Calculated properties

## In solute at the Ru(0001)∥bcc-Ta(110) CSL interface, one solute atom per 0.76 nm², matched at 6:5 surface cells, rotated by 19.5°, Ta strained by 0.2% and -1.8%
PBEsol results
remark: not checked against measurements; an idealized interface, with no sites tried inside the Ta
lowest segregation energy, referenced to a substitutional site in bulk Ru (negative values favour segregation): -0.50 eV

## Mg segregating to the (21-31) twin boundary of hexagonal close-packed Ru, one solute atom per 0.93 nm²
PBEsol results
remark: the same calculation in r2SCAN missed its lab check
lowest segregation energy, referenced to a substitutional site in bulk Ru (negative values favour segregation): -0.87 eV